Computed values

Formula; Symmetry; Case; Theory; E_vac − E_CBM [eV]
RbAgC2 (1 1 0) surface; #123; thickness t = 9.5 Å; HISS; 2.00